Simulation summary

| formula | space group | theory | formation energy referenced to the P3m1 phases of CaMg2PAs and CaMg2SbAs [meV atom⁻¹] | hole conductivity effective mass (directional harmonic mean) [mₑ] |
|---|---|---|---|---|
| trigonal Ca3Mg6SbP2As3 | P31m, #157 | DFT-PBEsol | 4.778 | 0.259 |